B2GP-PLYP-D3(BJ)//ωB97X-D3(BJ) run on the gas-phase dissociative ionization e⁻ + HtBu-amd → CH3C(NH)NC(CH3)3 + tBu⁺ + 2 e⁻, parent molecule: N,N'-di-tert-butylacetamidine (remark: this method's mean absolute error is over its lab check's limit) finished: thermochemical threshold energy at 0 K = 10.04 eV
PBE0-D3(BJ)//ωB97X-D3(BJ) run on the gas-phase dissociative ionization e⁻ + AlCl2(PH3) → AlCl2 + PH3⁺ + 2 e⁻ (remark: not checked against measurements) finished: thermochemical threshold energy at 0 K = 10.34 eV